Compound, Space group, Functional, Result
tetragonal Ti2ZnIn, "P4/mmm, #123", DFT-r2SCAN, largest sphere-integrated spin magnetisation 0.99 μB; energy change from the most favourable altermagnetic order to the most favourable competing order -106 meV per magnetic atom
monoclinic Co3Pd4, "C2/m, #12", DFT-r2SCAN, average volume per atom 14 Å³/atom